Task: estimate the DFT (PBEsol) result for intermetallic NdFeNi4 (P-6m2) (-3.6% uniaxial strain along [0001]).
Answer: density of states within about 0.2 eV of the Fermi level 2.302 states/eV per atom, spin polarisation near the Fermi level 35.02 %, largest spin moment on one atom 2.853 μB, energy relative to the unstrained cell -5.877 meV/atom and uniaxial stress, positive in tension -8.346 GPa

Task: estimate the r2SCAN meta-GGA result for NbSi2C3 (I-4m2) (-1% uniaxial strain along [001]).
Answer: density of states within about 0.2 eV of the Fermi level 0.431 states/eV per atom, energy relative to the unstrained cell 0.829 meV/atom and uniaxial stress, positive in tension -2.161 GPa

Task: estimate the optB88-vdW result for NbWS3Se (P3m1).
Answer: density of states within about 0.2 eV of the Fermi level 0.462 states/eV per atom

Q: What does DFT (PBEsol) give for a nanosheet of lanthanum zirconium bromide (LaZrBr2) (+1.2% biaxial strain in its plane)?
A: The density of states within about 0.2 eV of the Fermi level is 1.191 states/eV per atom.

Task: estimate the DFT-LDA result for tantalum vanadium nitride (Ta2VN3) (P-6m2) (remark: doubtful).
Answer: density of states within about 0.2 eV of the Fermi level 0.085 states/eV per atom

Q: What does LDA (VWN) give for zirconium sulfide (ZrS) (P4/nmm)?
A: The density of states within about 0.2 eV of the Fermi level is 0.653 states/eV per atom and the mean Fermi velocity is 4.989 10⁵ m/s.

Q: What does DFT-LDA give for intermetallic Ta3W4Ag (Pm)?
A: The density of states within about 0.2 eV of the Fermi level is 0.687 states/eV per atom.

Task: estimate the r2SCAN meta-GGA result for niobium osmium oxide (NbOsO4) (Cmmm) (+1% uniaxial strain along [100]).
Answer: density of states within about 0.2 eV of the Fermi level 0.485 states/eV per atom, energy relative to the unstrained cell 1.304 meV/atom and uniaxial stress, positive in tension 3.886 GPa

Q: What does DFT (PBEsol) give for SbTaP2I2 (P-6m2)?
A: The density of states within about 0.2 eV of the Fermi level is 0.444 states/eV per atom.

Task: estimate the RPBE result for Hf2P3I3 (Pm).
Answer: density of states within about 0.2 eV of the Fermi level 0.177 states/eV per atom

Task: estimate the DFT-LDA result for intermetallic HfV (P-6m2).
Answer: density of states within about 0.2 eV of the Fermi level 1.570 states/eV per atom, mean Fermi velocity 2.234 10⁵ m/s, spin polarisation near the Fermi level 31.18 % and largest spin moment on one atom 0.776 μB

Q: What does DFT (PBE) give for Si3C (P-4m2)?
A: The density of states within about 0.2 eV of the Fermi level is 0.112 states/eV per atom.

Q: What does WC give for ordered Zr0.5Ti0.5Si (Pmc21) (+2.4% biaxial strain in the (001) plane)?
A: The density of states within about 0.2 eV of the Fermi level is 0.307 states/eV per atom.

Q: What does optB88-vdW give for MoReS3Se (P3m1)?
A: The density of states within about 0.2 eV of the Fermi level is 0.409 states/eV per atom.

Task: estimate the revTPSS result for intermetallic CoPd (R-3m) (+0.75% uniaxial strain along [0001]).
Answer: density of states within about 0.2 eV of the Fermi level 1.127 states/eV per atom, mean Fermi velocity 3.537 10⁵ m/s, spin polarisation near the Fermi level -73.70 % and largest spin moment on one atom 1.961 μB
Experiment gives unstrained CoPd (phase not stated) an ordered moment of 1.97 μB (for Co, neutron diffraction).

Task: estimate the DFT (PBE) result for platinum telluride (PtTe) (R-3m).
Answer: density of states within about 0.2 eV of the Fermi level 0.488 states/eV per atom and mean Fermi velocity 7.606 10⁵ m/s

Q: What does DFT (PBEsol) give for intermetallic TiTaAl6 (C2/m)?
A: The density of states within about 0.2 eV of the Fermi level is 0.318 states/eV per atom.

Q: What does DFT (PBEsol) give for vanadium boride (V3B2) (P4/mbm) (+4.5% shear strain between [001] and [100])?
A: The density of states within about 0.2 eV of the Fermi level is 0.365 states/eV per atom, the energy relative to the unstrained cell is 13.59 meV/atom and the shear stress is 10.06 GPa.

Q: What does DFT (PBE) give for intermetallic Fe3Sn (Fm-3m)?
A: The density of states within about 0.2 eV of the Fermi level is 0.897 states/eV per atom, the mean Fermi velocity is 3.267 10⁵ m/s, the spin polarisation near the Fermi level is -45.29 %, the largest spin moment on one atom is 2.598 μB, the shear modulus (Hill average) is 39.15 GPa and the Young's modulus (Hill average) is 107.7 GPa.
In experiments on Fe3Sn (D0_19, P63/mmc), the ordered moment is 2.27 μB (for Fe, 77 K).

Q: What does LDA (VWN) give for SnNaTeSe (R3m) (at 8 GPa)?
A: The density of states within about 0.2 eV of the Fermi level is 0.332 states/eV per atom and the mean Fermi velocity is 5.766 10⁵ m/s.

Task: estimate the r2SCAN meta-GGA result for intermetallic Co3Pd (Imm2) (-1% uniaxial strain along [100]).
Answer: density of states within about 0.2 eV of the Fermi level 0.797 states/eV per atom, mean Fermi velocity 3.681 10⁵ m/s, spin polarisation near the Fermi level -69.23 % and largest spin moment on one atom 1.927 μB

Task: estimate the DFT (PBEsol) result for intermetallic TiCo (Pm-3m) (remark: doubtful).
Answer: density of states within about 0.2 eV of the Fermi level 1.066 states/eV per atom, spin polarisation near the Fermi level 16.33 % and largest spin moment on one atom 0.750 μB

Task: estimate the PBE+D3(BJ) result for ordered Ga2Se1.5Te1.5 (P2/m) (on the lattice of Al4Se3Te3).
Answer: density of states within about 0.2 eV of the Fermi level 0.334 states/eV per atom

Q: What does DFT (PBEsol) give for indium zinc arsenide (InZn4As3) (P4/mmm)?
A: The density of states within about 0.2 eV of the Fermi level is 0.173 states/eV per atom, the shear modulus (Hill average) is 12.97 GPa, the Young's modulus (Hill average) is 35.37 GPa, the elastic constant C11 is 89.96 GPa, the elastic constant C12 is 15.02 GPa and the elastic constant C13 is 26.50 GPa.